Crystal, Space group, System, Functional, Remark, Result
Al3 Pd1 Rh2 Zr3, "P31m, No. 157", -, DFT (PBEsol), -, DOS near E_F (about ±0.4 eV) 0.498 states/eV per atom
Mo4 Si3 V1, -, "slab model of the (101) surface, ~11 Å thick, indexed on the ordered crystal's axes, outermost Mo replaced by Nb", DFT (PBEsol), -, average nearest-neighbor distance 2.496 angstrom; out-of-plane distance between the outermost atoms 9.841 angstrom; distance from a substituted site to the nearest host atom in the film 2.602 angstrom
Cu2 Sn7 Sr3, "P2/m, No. 10", "neutral V(Sn) (site 3 of 4), 24-atom supercell, elemental reference states", DFT (r2SCAN), doubtful, defect formation enthalpy ΔH_f 0.70 eV
Co3 Cu7 Pt2, "P2/m, No. 10", -, r2SCAN+rVV10, doubtful: it includes the strain energy of another functional's geometry, mixing energy relative to Co5Cu7 and Pt5Cu7 in the Cmmm structure -50.62 meV per atom